First-principles data

Formula, Space group, Case, Theory, Result
Mg3ZnS3O, Amm2, -, PBE0@PBE, computed max. energy gap near EF 3.881 eV; computed HOMO-LUMO gap 3.881 eV
MgCd2Se3, P21, "Sb substituting for Mg, 1 in 4", HSE06, computed HOMO-LUMO gap 0.811 eV; net spin magnetization integrated over the cell 0.975 μB; highest spin moment of any atom 0.352 μB
A15 Nb3Al, Pm-3n, -, PBEsol, electronic DOS in a window of about ±0.4 eV centered on the Fermi energy 1.262 states/eV per atom
Zr2InC MAX phase, P63/mmc, -, PBEsol, average volume per atom 17.9 A^3/atom
TaNbCr4, F-43m, -, PBEsol, electronic DOS in a window of about ±0.4 eV centered on the Fermi energy 1.087 states/eV per atom
monoclinic HfO2, -, "(001) slab, slab thickness = 5.3 Å", PBE, ionization potential (IP) 7.04 eV
Fe7Co, Im-3m, "nickel substituting for cobalt (NiCo), on 1 of 4 sublattice sites", LDA, energy of substitution 0.22 eV
Zr3GeO8, I-42m, "neutral vacancy on the zirconium sublattice (VZr) (4-fold site), 24-atom supercell, elemental reference states", PBEsol, energy of formation 16.81 eV